{"compound": "W at the Σ5(001) twist GB in fcc Rh", "system": "solute in place of Rh, solute density per area 2.77 nm⁻²", "method": "DFT-r2SCAN", "remark": "the solute changed the boundary's structure", "minimum W-Rh distance [angstrom]": 2.62, "Bader charge of the W solute [e]": 1.20, "change in grain boundary normal expansion with respect to the clean boundary [angstrom]": 0.02}
{"compound": "amorphous InGaZnO₄ quenched at 3 K/ps", "system": "O atom (of those within 4 Å) whose 1s level changes most at an O vacancy holding two H (charge 0)", "method": "DFT-r2SCAN", "remark": "such values missed their lab check; a learned potential made the glass; some sites include a lasting rearrangement of the glass", "average absolute ¹⁷O quadrupole coupling constant C_Q for 8 sites [MHz]": 4.47, "smallest magnitude of C_Q = e²qQ/h for ¹⁷O among 8 sites [MHz]": 2.15, "¹⁷O C_Q magnitude (max of 8 sites) [MHz]": 6.19, "spread (1 s.d.) in the absolute value of the nuclear quadrupole coupling constant C_Q of ¹⁷O among 8 sites [MHz]": 1.57}
{"compound": "Cu", "space_group": "Fm-3m", "system": "Al-Co pair (Al on Cu's site and Co on Cu's site), 108-site supercell", "method": "RPBE on rescaled r2SCAN geometries", "remark": "not checked against measurements; only an order of magnitude, with no vibrational entropy", "log10 of the equilibrium association constant K = [XY]/([X][Y]) in dilute solution at 100 °C (pair and free-solute concentrations per host atom)": 2.8, "log10 of the equilibrium association constant K = [XY]/([X][Y]) in dilute solution at 400 °C (pair and free-solute concentrations per host atom)": 2.2}
{"compound": "Co deposition on an Co(0001) substrate by thermal ALD with sequential exposures to CoCl₂ and then Zn(C₂H₅)₂", "system": "doses: 10 Pa for 2 s then 100 Pa for 10 s, with 5 s purges", "method": "a mean-field microkinetic model on RPBE//rev-vdW-DF2 (worse than guessing on published processes)", "remark": "this model missed its lab check; growth may be false or begin too cold, as the functionals may put it too far downhill; saturation is unsure, as dense layers rebuild the surface; self-limited growth, with solid C favoured", "net Co growth per cycle at 200 °C [atoms/nm²]": 4.0, "net Co growth per cycle at 300 °C [atoms/nm²]": 0.76, "net Co growth per cycle at 400 °C [atoms/nm²]": 0.29}
{"compound": "ferroelectric LiNbO₃", "system": "Er incorporated on the Nb sublattice (ErNb)", "method": "DFT-r2SCAN", "remark": "this charge state isn't settled", "nearest-neighbor Er-O distance (charge state +3) [angstrom]": 2.08, "off-center distance of the Er dopant, charge state +3 [angstrom]": 0.27, "nearest-neighbor Er-O distance (charge state +2) [angstrom]": 2.08, "off-center distance of the Er dopant, charge state +2 [angstrom]": 0.23}
{"compound": "α-Al₂O₃", "space_group": "R-3c, rhombohedral", "system": "Y–La complex (YAl–LaAl), energetically preferred configuration in each charge state", "method": "DFT-r2SCAN", "remark": "the supercell may bias an open shell's anisotropy; not checked against measurements", "lowest principal value of the elastic dipole tensor for q = +2, EF = E_VBM (positive = expansive) [eV]": 42.4, "P2 (principal elastic dipole components ordered P1 ≤ P2 ≤ P3, positive = expansive), q = +2, EF = E_VBM [eV]": 50.1, "largest principal value of the elastic dipole tensor in charge state +2 with the Fermi level at the VBM (positive for lattice expansion) [eV]": 54.2}
{"compound": "the reaction SiCl2* → SiCl* + Cl* on Sc/Si-terminated ScSi(010) (axes c < a < b)", "method": "rev-vdW-DF2", "remark": "this method missed its lab check; the saddle is mainly another motion than the bond's breaking", "intrinsic activation energy of the surface step, from the adsorbed reactant [eV]": 0.02, "saddle-point energy with respect to the gaseous reactant [eV]": -3.22}
{"compound": "clean AlN(10-10) surface", "system": "Cl atom (bonded to Si; one of 4 alike) of intact adsorbed Si2Cl6, adsorbed at a surface density of 1.08 × 10¹⁴ per cm²", "method": "HSE06 ΔSCF on r2SCAN+rVV10 geometries", "remark": "not checked against measurements; at best metastable, as a reacted form is lower", "Cl 2p3/2 binding energy shift relative to Cl bonded to Si in gas-phase Si₂Cl₆ [eV]": -0.50}
{"compound": "β-Si₃N₄(0001) terminated with 6.0 NH₂ and 6.0 NH groups per nm²", "system": "reaction N-SiH2(NEt2)* + NH2 → N-SiH2(NEtCHMe)* + NH3 (hydrogen abstraction by a radical; following N-H* + SiH2(NEt2)2 → N-SiH2(NEt2)* + HNEt2; the grafted Si is bonded to one NH of the surface), periodic cell with a 1.50 nm² cross section", "method": "HSE06-D3(BJ)//r2SCAN+rVV10", "calculated HOMO–LUMO gap of the thin slab before reaction (including surface states) [eV]": 4.20, "vacuum-referenced highest occupied level of the unreacted slab [eV]": -4.97, "E_LUMO of the slab vs. vacuum (before the step) [eV]": -0.77, "calculated HOMO–LUMO gap of the thin slab at the TS (including surface states) [eV]": 2.43, "calculated gap between the highest occupied and lowest unoccupied levels of the reacted thin slab (surface states included, any gaseous product removed) [eV]": 2.75, "vacuum-referenced highest occupied level of the reacted slab once any volatile product has desorbed [eV]": -3.66}
{"compound": "GaAlSb2", "space_group": "P-4m2", "system": "Pd on Al's site, an ordered alloy", "method": "r2SCAN+rVV10 with HSE06 band edges", "remark": "spin-orbit coupling matters here, and is left out; less sure for a partly filled d or f shell; a charge may not be stable", "(-1/-2) charge transition level above the VBM [eV]": 0.90, "(-1/-2) charge transition level below the CBM [eV]": 0.19}
{"compound": "reaction AlH3(N(CH3)3)* → AlH2(N(CH3)3)* + H* on Al/Rh-terminated RhAl(110) precovered with 15.8 Al per nm²", "system": "simulation cell of 1.01 nm² in the surface plane", "method": "RPBE//rev-vdW-DF2", "remark": "the barrier may be too high, as the path starts above the reactants' lowest state; the surface itself rearranges", "saddle-point energy with respect to the gaseous reactant [eV]": 0.05, "transition-state energy relative to that on the clean surface, both referenced to the gas phase [eV]": 2.23}
{"compound": "Ru(0001) with one hcp-bound O atom per four top-layer Ru atoms (2×2 periodicity)", "system": "surface Ru atom (bonded to H and 9 Ru; 1.2 Å below the adsorbate-free surface's top heavy atom) beside intact adsorbed SiH2(NHtBu)2, adsorbed at a surface density of 0.57 × 10¹⁴ per cm²", "method": "r2SCAN on r2SCAN+rVV10 geometries", "remark": "at best metastable, as a reacted form is lower", "Bader charge on Ru in the ground state [e]": 0.01, "final-state Bader charge of Ru, including the core-hole charge [e]": -0.28}
{"compound": "a-In–Ga–Zn–O with cation ratio In:Ga:Zn = 3:1:2", "system": "Zn atom (bonded to 6 O; 3.64 Å from the defect) at an O vacancy holding one H (charge +1; as H on metal; the missing O was bonded to 1 In and 2 Zn; nearest metals Zn at 1.9 Å, Zn at 2.0 Å, In at 2.1 Å, In at 3.3 Å and Ga at 3.4 Å)", "method": "DFT-r2SCAN", "remark": "not checked against measurements; a learned potential made the glass; without the cell's charged background, about 0.2 eV higher per unit of positive charge; with the core hole its sign may differ", "Zn 1s binding energy shift in the initial-state approximation, relative to the Zn mean in the pristine film [eV]": -0.29, "initial-state Zn 1s core-level binding energy shift relative to the same atom in the defect-free structure [eV]": 0.03}
{"compound": "O at the Ta Σ3 (111) symmetric tilt GB with [1-10] tilt axis (bcc)", "system": "solute concentration at the boundary of 1 atom/0.76 nm²", "method": "DFT-PBEsol", "remark": "the same calculation in r2SCAN missed its lab check", "impurity segregation energy at the preferred site with respect to an interstitial position in bulk Ta (negative = exothermic) [eV]": -0.61}
{"compound": "polar orthorhombic ZrO₂ (space group Pca2_1) with 6.25% of the cations replaced by V and 3.12% of the anions replaced by N", "system": "unstressed, one Zr₃₀V₂O₆₂N₂ SQS, uniform polarization inversion, SA-type oxygen displacement across the cation planes, Pbcm structure on the path", "method": "DFT (LDA)", "remark": "the same calculation in r2SCAN+rVV10 missed its lab check; real films switch at far lower fields", "Ec,int from the path's maximum slope, forward direction [MV/cm]": 14.0, "Ec,int from the path's maximum slope, backward direction [MV/cm]": 13.9}
{"compound": "single Co adatom at a close-packed step on the Nb(110) surface", "method": "transition-state theory on r2SCAN+rVV10 with PBEsol's prefactor", "remark": "this method missed its lab check on barriers; functionals disagree on its spin; the slab's magnetism may be an artefact", "terrace diffusion hop rate per path at 25 °C [s⁻¹]": 5.9e+06, "terrace diffusion hop rate per path at 100 °C [s⁻¹]": 7.7e+07, "terrace diffusion hop rate per path at 250 °C [s⁻¹]": 1.4e+09, "terrace diffusion hop rate per path at 400 °C [s⁻¹]": 7.2e+09}